1. monoclinic zirconium oxide, C–C defect pair (C_O–C_O), +1 charge state, spin-1/2, at O sites with 3 and 3 Zr neighbors at average distances of 2.09 and 2.09 Å respectively, near-C1 symmetry: hybrid DFT (HSE06) total carbon spin population 0.48 electrons, total oxygen spin population 0.17 electrons, total zirconium spin population 0.35 electrons
2. monoclinic HfO2 in P21/c, C on O's site next to Sr on Hf's site, charge -1, spin 1/2, on the O site with 3 Hf at a mean 2.08 Å, about C1 symmetry: hybrid DFT (HSE06) total carbon spin population 0.72 electrons, total hafnium spin population 0.07 electrons, total oxygen spin population 0.21 electrons, total strontium spin population 0.00 electrons
3. cubic diamond (carbon), Mg–O defect pair (Mg_C–O_C), q = 0, S = 1, approx. Cs point group: r2SCAN on HSE06 geometries (remark: the ground state is unsure) total carbon spin population 1.84 electrons, total magnesium spin population 0.07 electrons, total oxygen spin population 0.10 electrons
4. 4H-silicon carbide in P63mc, Mg–S defect pair (Mg_Si–S_C), 4H, charge +1, electron spin 1/2, cubic-like (k) C and Si lattice sites, roughly C1 site symmetry: hybrid DFT (HSE06) total carbon spin population 0.92 electrons, total magnesium spin population 0.05 electrons, total sulfur spin population 0.01 electrons, total silicon spin population 0.02 electrons
5. Si2N2O in Cmc21, C on N's site next to P on Si's site, charge +1, spin 1/2, about C1 symmetry: hybrid DFT (HSE06) total carbon spin population 0.78 electrons, total nitrogen spin population 0.10 electrons, total oxygen spin population 0.07 electrons, total phosphorus spin population 0.02 electrons, total silicon spin population 0.02 electrons
6. HZO in Pc, C–Mg defect pair (C_O–Mg_Hf), polar orthorhombic polymorph, (001) planes occupied alternately by hafnium and zirconium, net charge -1, electron spin 1/2, at the oxygen position averaging 2.11 Å from 2 Hf and 1 Zr, symmetry close to C1: hybrid DFT (HSE06) total carbon spin population 0.61 electrons, total hafnium spin population 0.06 electrons, total magnesium spin population 0.02 electrons, total oxygen spin population 0.25 electrons, total zirconium spin population 0.07 electrons